Computed values

| Crystal | Symmetry | System | Functional | Remark | Result |
|---|---|---|---|---|---|
| perovskite cell of 4 SrTiO3 units with 1 of its strontium atoms replaced by barium | - | (110) film at 0% biaxial strain, space group Pm, pseudocubic axes a ≤ b | r2SCAN+rVV10 | not checked against measurements; for one orientation of the dopants | a-axis lattice constant 3.925 Å; b 3.925 Å; c-axis lattice constant 3.924 Å; volume per f.u. 60.47 Å3; average M–X–M angle between connected octahedra 175.3 degrees; maximum angular distortion of the unit cell from 90° 0.1 degrees |
| gallium-doped wurtzite Al0.75Sc0.25N (16.7% of cation sites) | - | (0001) film at 0% biaxial strain, one quasi-random Al28Sc12Ga8N48 cell | DFT (LDA) | not checked against measurements | a-axis lattice constant 3.207 Å; c-axis lattice parameter 5.001 Å |
| gadolinium-doped wurtzite GaN (33.3% of cation sites) | - | (0001) film at -2% biaxial strain, one quasi-random Ga32Gd16N48 cell | DFT-r2SCAN | not checked against measurements | a-axis lattice constant 3.345 Å; c-axis lattice parameter 5.479 Å |
| B2 Ni1 W2 | Immm | axes a < b < c | DFT-r2SCAN | - | cell parameter a 3.190 Å; b 4.543 Å; c-axis lattice parameter 7.061 Å |